DFT-r2SCAN predicts that AgBSe2 in No. 9 has an electron m* at 6° relative to the a–b plane normal of 0.38 mₑ, an electron m* (∥ b) of 1.2 mₑ and an electron effective mass m_e* at 6° from a of 1.8 mₑ.

DFT-HSE06 predicts that RbF·H2O in No. 62 has a theoretical smallest direct band-gap energy E_g,dir of 7.50 eV and a theoretical E_g (with SOC) of 7.50 eV.